DFT results

Crystal & Space group & Theory & Density [g/cm³] & Cohesive energy [eV/atom] & States at Fermi level [per eV per atom] \\
\hline
BeFe$_2$Si & #139 & r2SCAN & 6.24 & 4.62 & 0.546 \\